formula, system, method, remark, result
amorphous Zn2SiO4, "reaction Zn-O + NH3 → Zn-NH2 + H-O of one molecule with one Zn-O bond, at one 1.98 Å bond picked as typical, with the attacked Zn bonded to 4 O, and the leaving O to 1 Si and 2 Zn at angles of 100° and 121° to the bond, in the product", r2SCAN+rVV10, a learned potential made the glass; other bonds change too; the attacked bond doesn't fully break, Bader effective charge of the Zn being attacked 1.33 e; atoms-in-molecules (AIM) net charge of the leaving oxygen -1.49 e; QTAIM charge of the molecule's N atom -1.30 e; AIM charge on the hydrogen atom being transferred 0.67 e
ZnSnO₃ in non-crystalline form, "reaction Zn-O + NH3 → Zn-NH2 + H-O of one molecule with one Zn-O bond, at one 2.01 Å bond picked for a low transition state, with the attacked Zn bonded to 4 O, and the leaving O to 2 Sn and 1 Zn at angles of 98° and 132° to the bond, before the molecule comes", r2SCAN+rVV10, a learned potential made the glass, Bader effective charge of the Zn being attacked 1.34 e; atoms-in-molecules (AIM) net charge of the leaving oxygen -1.28 e